Formula & System & Functional & Remark & Shortest S-Y bond length between adsorbate and surface [Å] & S-H(ads)···O hydrogen bond length (shortest, H···O) [Å] & Largest change in d(S–H) from the free to the adsorbed molecule [Å] \\
\hline
EtSH adsorbed on hydroxylated bixbyite Y2O3(111), with 3.1 bridging OH per nm² & coverage 0.52 per nm², intact & r2SCAN+rVV10 & at best metastable, as a reacted form is lower in r2SCAN+rVV10 & 2.95 & 1.75 & 0.056 \\